At the DFT-HSE06 level, CsAsH2 in Cm shows a calculated band gap of 2.64 eV. At the DFT-HSE06 level, Ca₆PdBi₂ in P6̄2m shows a calculated band gap of 0.00 eV. According to HISS, a (110)-oriented slab of In₂PSb (approximately 9 Å thick, with As on the outermost P sites) has a calculated band gap of 1.66 eV. At the WC level, Ca3CdZn2N2As2 in Pm (remark: doubtful: the gap is so narrow that the bands may be crossed or inverted) shows a calculated band gap of 0.08 eV. At the DFT-r2SCAN level, the (010) face of SrRh₂Ga₂ in Fddd (slab thickness = 5.2 Å) shows a calculated band gap of 0.00 eV. According to DFT-r2SCAN, the (110) surface of BaPo in Fm-3m (5.0 Å film) has a calculated band gap of 2.54 eV. According to HISS, MnSn in P6/mmm has a calculated band gap of 0.00 eV. Experimentally, bulk Al2O3 (phase not stated) has a band gap of 8.8 eV. According to optB86b-vdW, the (010) face of alumina (Al₂O₃) in C2/c (slab thickness = 11.5 Å) has a calculated band gap of 3.58 eV. According to DFT-HSE06, the (110) face of BaCa₂Mg in P4mm (slab thickness = 11.6 Å) has a calculated band gap of 0.00 eV. At the DFT-r2SCAN level, Cs4CdHgTe4 in I222 shows a calculated band gap of 2.03 eV. According to PBEsol+DMFT, CrRh₃ in I4/mmm has a calculated band gap of 0.00 eV. According to r2SCAN+D3(BJ), Ga₆Te₂Se₃S in Cm has a calculated band gap of 1.60 eV. At the DFT-HSE06 level, a (112̄0)-oriented slab of ruthenium monoboride (RuB) (approximately 7 Å thick, with Co on the outermost Ru sites) shows a calculated band gap of 0.00 eV. At the HISS level, Co2Sb3 in R-3c shows a calculated band gap of 0.00 eV. According to optB88-vdW, a two-dimensional crystal of ZrPt₂S₂Se₄ in Cm (4L) has a calculated band gap of 0.70 eV. According to HISS, Ta₅Mo in P4/mmm has a calculated band gap of 0.00 eV. When Mg3Bi2 (amorphous) is measured, the optical gap is 0.26 eV (film, 85 K, as deposited, unannealed, optical absorption). At the DFT-PBEsol level, the (0001) face of magnesium bismuthide (Mg₃Bi₂) in R3̄c (slab thickness = 11.5 Å) shows a calculated band gap of 0.55 eV. According to HSEsol, a (001)-oriented slab of Ti₂MoGe₂Si₄ (thickness ≈ 13 Å, indices referred to the ordered cell, Ni substituted for the outermost Si) has a calculated band gap of 0.00 eV. According to rVV10, a sheet of BiSF in Pnma (1 layer) has a calculated band gap of 1.97 eV. According to DFT-PBEsol, the (110) surface of Zr2TiNbN4 in P4mm (8.9 Å film) has a calculated band gap of 0.00 eV. According to DFT-HSE06, Hf2NbPd15Si3 in Cmmm has a calculated band gap of 0.00 eV. At the HISS+SOC level, the (100) face of La₄RuIr in Cmmm (slab thickness = 14.1 Å) shows a calculated band gap of 0.00 eV. At the DFT-HSE06 level, the (101̄0) face of BaSr₂Ag₆ in P6/mmm (slab thickness = 21.4 Å) shows a calculated band gap of 0.00 eV. At the HISS level, the (112̄0) face of La₂AsSb in P6₃/mmc (slab thickness = 4.4 Å) shows a calculated band gap of 1.30 eV.